A Zn atom (bonded to 5 O; 3.17 Å from the defect) at an O vacancy with one H 2.4 Å away (charge -1; as H on metal; the missing O was bonded to 4 Zn; the metals nearest to the vacant site are Zn at 1.6 Å, Zn at 1.6 Å, Zn at 1.8 Å, Zn at 2.3 Å and Zn at 3.2 Å) in non-crystalline Ga-Zn oxide of metal composition Ga:Zn = 1:5 was studied in LAK on r2SCAN geometries (remark: such values missed their lab check; a learned potential made the glass; the structure isn't a minimum in HSE06; it may ionize in a larger cell; metals trap two of the electrons, and in HSE06 such forms are almost never as stable as charge +1), where its ⁶⁷Zn quadrupole coupling constant (C_Q) equals -9.5 MHz. Within HSE06 on r2SCAN geometries, a Zn atom (bonded to 4 O; 3.39 Å from the defect) at interstitial H (charge +1; as a hydroxyl; nearest metals Zn at 2.3 Å, Zn at 2.5 Å, Zn at 2.5 Å, Zn at 2.5 Å and In at 2.6 Å) in amorphous In-Zn oxide (In:Zn = 1:3) (remark: such values missed their lab check; a learned potential made the glass) is found to have a ⁶⁷Zn quadrupole coupling constant (C_Q) of 15.1 MHz. A Zn atom (bonded to 4 O; to 5 O without the defect; 2.56 Å from the defect) at an O vacancy holding one H (charge +1; as H on metal; the missing O was bonded to 4 Zn; nearest metals Zn at 1.9 Å, Zn at 1.9 Å, Zn at 2.1 Å, Zn at 2.6 Å and Zn at 3.2 Å) in non-crystalline In-Zn oxide of metal composition In:Zn = 1:5 was studied in LAK on r2SCAN geometries (remark: such values missed their lab check; a learned potential made the glass), where its ⁶⁷Zn quadrupole coupling constant (C_Q) equals 40.5 MHz. A Zn atom (bonded to 4 O at 1.93 to 2.08 Å) in amorphous Ga-Zn oxide (Ga:Zn = 1:2) (defect-free, quenched sample 5) was studied in r2SCAN (remark: such values missed their lab check; a learned potential made the glass), where its ⁶⁷Zn quadrupole coupling constant (C_Q) equals 25.5 MHz and its quadrupole asymmetry parameter η equals 0.26. Within LAK on r2SCAN geometries, a Zn atom (bonded to 4 O; 3.15 Å from the defect) at interstitial H (charge -1; as a hydroxyl; nearest metals Ga at 2.5 Å, Zn at 2.6 Å, Zn at 2.8 Å, Zn at 2.8 Å and Ga at 3.1 Å) in non-crystalline Ga-Zn oxide of metal composition Ga:Zn = 1:1 (remark: such values missed their lab check; a learned potential made the glass; metals trap two of the electrons; includes a lasting rearrangement of the glass) is found to have a ⁶⁷Zn quadrupole coupling constant (C_Q) of 29.7 MHz. Within HSE06 on r2SCAN geometries, a Zn atom (bonded to 4 O; 2.95 Å from the defect) at an O vacancy holding two H (charge +2; as one H on metal and a hydroxyl; the missing O was bonded to 3 In and 1 Zn; nearest metals In at 2.1 Å, In at 2.1 Å, Zn at 2.5 Å, In at 2.6 Å and Zn at 3.2 Å) in amorphous In-Ga-Zn oxide (In:Ga:Zn = 2:1:3) (remark: such values missed their lab check; a learned potential made the glass) is found to have a ⁶⁷Zn quadrupole coupling constant (C_Q) of 39.2 MHz.